Calculated properties

We ran optB88-vdW//r²SCAN+rVV10 on the reaction [C2H5S]* + Mo(CO)6 → [C2H5S]Mo(CO)5* + CO at a full inhibitor layer of ethanethiol (bound by EtSH → C2H5S* + ½ H2; 5.0 per nm²) on clean TiN(100) (1.78 nm² cell) (remark: not checked against measurements; an unconfirmed saddle; other bonds change too) and found that its transition-state energy (relative to the separated reactants) is 1.03 eV.
We ran HSE06-D3(BJ)//r²SCAN+rVV10 on the reaction Co(C5H5)* + H2 → CoH(C5H5)* + H* (with that H on an atom that held the fragment) on amorphous Al2O3 with 7.2 OH per nm², carrying the product of O-H* + CoCp2 → O-Co(C5H5)* + CpH (1.11 nm² cell) (remark: not checked against measurements; its electronic state is in doubt; one patch of a glass that a learned potential made; the precursor's own reaction is doubtful; the reference surface isn't in its lowest form; the slab has a lower form) and found that its transition-state energy (relative to the separated reactants) is 0.31 eV.
When the reaction HfCp2Me2 → Hf(C5H5)Me2* + C5H5* (HfCp2Me2 = bis(cyclopentadienyl)dimethylhafnium) at a full inhibitor layer of acetic acid (bound by AcOH → C2H3O2* + ½ H2; 7.6 per nm²) on Ru (0001), bare (1.57 nm² cell) is calculated with optB88-vdW//r²SCAN+rVV10 (remark: not checked against measurements; a structure isn't fully relaxed; a surface atom is drawn up, over an unknown barrier; the inhibitors move aside, over an unknown barrier; the top may be a constrained point on the way into the layer), the transition-state energy (relative to the separated reactants) is 6.06 eV.
When the reaction HfCp2Cl2 → Hf(C5H5)2Cl* + Cl* (HfCp2Cl2 = dichlorobis(cyclopentadienyl)hafnium) at a full inhibitor layer of aniline (bound by aniline → C6H6N* + ½ H2; 2.7 per nm²) on W (110), bare (1.48 nm² cell) is calculated with r²SCAN+rVV10 (remark: not checked against measurements; the top may be a constrained point on the way into the layer), the transition-state energy (relative to the separated reactants) is -0.69 eV.